Calculated properties

crystal	system	functional	remark	energy relative to the adsorbed state P* [eV]
subsurface interstitial P under the Ir(100) surface	1.7 P atoms/nm², most stable site 2.15 to 4.3 Å deep	BEEF-vdW on rescaled rev-vdW-DF2 geometries	the same calculation in rev-vdW-DF2 missed its lab check on pure metals; the real surface reconstructs, unlike this one; a host atom moved far off its site; reference state: not fully relaxed	4.30